First-principles data

r2SCAN predicts that Ti on Hf's site in monoclinic HfO2 (space group P21/c) (neutral) has a shortest Ti–O interatomic distance of 1.89 Å, a spring constant for stretching between titanium and the closest oxygen atom of 7.6 eV/Å², a separation of titanium from its 2nd nearest neighbouring oxygen atom of 1.93 Å, a k_stretch(Ti–O) for the 2nd closest O atom to Ti of 4.9 eV/Å², a separation between titanium and its 3rd closest neighbouring oxygen atom of 2.03 Å and a k_stretch(Ti–O) for the 3rd nearest O of 2.5 eV/Å².
PBEsol predicts that a Ti dopant on a Ga site (Ti_{Ga}) in alpha-gallium oxide (q = +1) has a shortest Ti–O distance around Ti (×3) of 1.88 Å, a Ti–O stretching force constant for the 3 nearest O neighbors of 9.5 eV/Å², a Ti–O distance (4th to 6th nearest O atoms) of 2.08 Å and a Ti–O stretching force constant for the 4th to 6th nearest O atoms of 2.0 eV/Å².
HSE06 predicts that a Ti dopant on a Zn site (Ti_{Zn}) in wurtzite zinc oxide (q = +2) has a shortest Ti–O distance around Ti (×4) of 1.84 Å and a Ti–O stretching force constant for the 4 nearest O neighbors of 15.9 eV/Å².